Task: estimate the r²SCAN result for an extra K atom in amorphous Y2O3 (charge +1, mean over cells) (remark: a learned potential made the glass).
Answer: distortion energy of the amorphous matrix at the saddle point for migration 0.58 eV